First-principles data

Formula  Symmetry  System  Functional  Remark  Result
CoNiW2As4  P-3m1, No. 164  -  SevenNet-l3i5 (machine-learned potential)  -  shear modulus (Hill average) 42.07 GPa; Young's modulus (Hill average) 115.5 GPa; elastic constant C11 177.2 GPa; elastic constant C12 117.1 GPa; elastic constant C13 155.7 GPa; elastic constant C33 200.9 GPa
ordered Lu2In0.5Ga0.5N3  P2/m, No. 10  -  rSCAN  -  calculated smallest direct gap 1.444 eV
BaZrN2  I-42d, No. 122  -  PET-MAD-S 1.6 (machine-learned potential)  -  bulk modulus 86 GPa
AgTi4  I4/mmm, No. 139  +4.5% shear strain between [100] and [001]  DFT-PBEsol  without LO-TO splitting  highest zone-center phonon frequency 265 cm-1